Simulation summary

aqueous [Zn(C3H4N2)(H2O)5]²⁺, octahedral, singlet, ligand bound by 1 ring N, protonated at ring N; ligand, in any protonation state: pyrazole
functional: ωB97M-V/SMD//B3LYP-D4 with no outer waters
Zn–N(ring) Wiberg bond index: 0.17
lowest Zn–H2O bond order (Wiberg): 0.10
highest WBI among the Zn–H2O bonds: 0.11

the reaction NbH3(Cp)* → NbH2(Cp)* + H* on Si-terminated NbSi2(10-12)
functional: r2SCAN+rVV10//rev-vdW-DF2
remark: the same calculation in rev-vdW-DF2 missed its lab check; the surface itself rearranges
activation energy from the adsorbed reactant: 0.33 eV